crystal & space group & theory & result \\
\hline
KNaWO2F4 & P4/nmm & r2SCAN meta-GGA & mean Bader effective charge Q$_{B}$ of K 0.90 e; mean Bader effective charge Q$_{B}$ of Na 0.91 e; mean Bader effective charge Q$_{B}$ of W 3.25 e; mean Bader effective charge Q$_{B}$ of O -1.09 e; mean Bader effective charge Q$_{B}$ of F -0.72 e \\
triclinic Al(C$_{4}$O$_{4}$)(OH)·3H$_{2}$O & P-1, No. 2 & HSE06 hybrid DFT & calculated smallest direct band-gap energy E$_{g}$,dir 4.47 eV; bandgap calculated with spin–orbit coupling (SOC) 4.45 eV \\
orthorhombic ScZrZn$_{2}$ & Cmcm, No. 63 & r2SCAN meta-GGA & ρλ along the worst axis 26.1 ×10⁻¹⁶ Ω m² \\
C18H18O2 & P-1 & r2SCAN+rVV10 & mean Bader atomic volume of carbon 9.8 Å³; mean Bader atomic volume of hydrogen 6.3 Å³; mean Bader atomic volume of oxygen 18.2 Å³ \\
tetragonal Y$_{2}$TaIr$_{4}$Ga$_{3}$ & P-4m2, No. 115 & r2SCAN meta-GGA & lightness (L*) 74; colour parameter a* 3; b* (CIELAB color) -3; CIE 1976 a,b chroma 4 \\
Ag2HfF7 & C2/c & r2SCAN meta-GGA & bandgap pressure coefficient α$_{P}$ -7.0 meV/GPa; calculated slope of E$_{g}$ versus the natural logarithm of volume 0.44 eV; calculated slope of the minimum direct gap vs. ln(V/V$_{0}$) -0.56 eV; logarithmic volume derivative of the magnetic moment 0.06; K 62.9 GPa \\
orthorhombic Li$_{3}$ReH$_{6}$ & Cmc2$_{1}$, No. 36 & r2SCAN meta-GGA & mean Bader atomic volume of lithium 3.4 Å³; mean Bader atomic volume of rhenium 18.1 Å³; mean Bader atomic volume of hydrogen 8.2 Å³ \\
SrAu2Al3 & C2/m & r2SCAN meta-GGA & cell volume per atom 20.3 Å^3/atom \\
rhombohedral MnSc$_{3}$Se$_{6}$ & R3, No. 146 & r2SCAN meta-GGA & d$_{NN}$(Mn–Se) 2.60 Å; d$_{NN}$(Sc–Se) 2.67 Å \\
orthorhombic Zr$_{3}$RhO & Cmcm, No. 63 & r2SCAN meta-GGA & C44 58.7 GPa; C55 91.7 GPa; C66 91.5 GPa \\
cubic TaCoIrCu & F-43m, No. 216 & r2SCAN meta-GGA & ħω_p 3.48 eV; RMS Fermi velocity 4.00 ×10⁵ m/s; product of electrical resistivity ρ and carrier mean free path λ 17.4 ×10⁻¹⁶ Ω m² \\
triclinic Tl$_{2}$AgLuCl$_{6}$ & P-1, No. 2 & r2SCAN+rVV10 & heat of formation -1.69 eV atom⁻¹ \\